Calculated properties

SbSiTe3 (space group R-3) by HSE06 with spin-orbit coupling => excess of the least direct gap over the band gap by HSE06 with spin-orbit coupling 0.00 eV, narrowing of HSE06's band gap by spin-orbit coupling 0.26 eV
tetragonal HgMgTe$_{2}$ (space group P$\bar{4}$m2) by HSE06 with spin-orbit coupling => excess of the least direct gap over the band gap by HSE06 with spin-orbit coupling 0.00 eV, narrowing of HSE06's band gap by spin-orbit coupling 0.28 eV